DFT results

TaY3O7 in Cmcm, No. 63, yttrium-site lanthanum (8-fold site), 1 out of 12 by MACE-MPA-0 (machine-learned potential) => substitution energy -0.32 eV
tetragonal CdCu2GeSe4, germanium-site gallium, 1 out of 4 by DFT (LDA) (remark: doubtful: it includes the strain energy of another functional's geometry) => substitution energy -0.71 eV
IrCaP in P2_13, No. 198, iridium-site gold, 1 out of 8 by DFT-PBEsol => substitution energy 0.65 eV
CoFe3Nb2 in R-3m, No. 166, iron-site nickel, 1 out of 12 by hybrid DFT (HSE06) (remark: doubtful) => substitution energy -0.13 eV